Calculated properties

formula  functional  GB segregation energy E_seg per defect [eV]  grain boundary formation energy [J/m2]  GB excess volume [angstrom]
(10-12) ruthenium grain boundary with oxygen atoms occupying interstices 1 and 2  r²SCAN  -1.70  -2.17  1.27